1. interstitial H in non-crystalline Ga-Zn oxide of metal ratio Ga:Zn = 1:1, N = 162 atoms, sample 7: HISS + transition-state theory with r2SCAN prefactors (remark: a learned potential made the glass; the activation energy is too high, to judge by measurements) activation energy of the defect's diffusivity at charge +1, 100 to 400 °C 1.19 eV, log10 of the diffusion pre-exponential factor D$_{0}$ in cm²/s, charge state +1, 100 to 400 °C -1.9
2. interstitial H in amorphous In-Al-Zn oxide (In:Al:Zn = 3:1:2), 154-atom sample no. 4: HSE06 (relaxed in HSE06) + transition-state theory with r2SCAN prefactors (remark: a learned potential made the glass; the activation energy is too high, to judge by measurements on In-Ga-Zn oxides) activation energy of the defect's diffusivity at charge +1, 100 to 400 °C 1.40 eV, log10 of the diffusion pre-exponential factor D$_{0}$ in cm²/s, charge state +1, 100 to 400 °C -1.9
3. interstitial H in amorphous In-W oxide (In:W = 5:1), mean over samples: DD-PBE0 + transition-state theory with r2SCAN prefactors (remark: a learned potential made the glass; the activation energy is too high, to judge by measurements on In-Ga-Zn oxides) activation energy of the defect's diffusivity at charge +1, 100 to 400 °C 1.32 eV
4. interstitial H in amorphous In2O3, 180-atom sample no. 7: r2SCAN + transition-state theory (remark: a learned potential made the glass; the activation energy is too high, to judge by measurements) activation energy of the defect's diffusivity at charge +1, 100 to 400 °C 1.34 eV, log10 of the diffusion pre-exponential factor D$_{0}$ in cm²/s, charge state +1, 100 to 400 °C -2.0
5. interstitial H in non-crystalline In-Si oxide of metal ratio In:Si = 14:1, N = 152 atoms, sample 1: HSE06 + transition-state theory with r2SCAN prefactors (remark: a learned potential made the glass; the activation energy is too high, to judge by measurements on In-Ga-Zn oxides) activation energy of the defect's diffusivity at charge +1, 100 to 400 °C 1.25 eV, log10 of the diffusion pre-exponential factor D$_{0}$ in cm²/s, charge state +1, 100 to 400 °C -1.5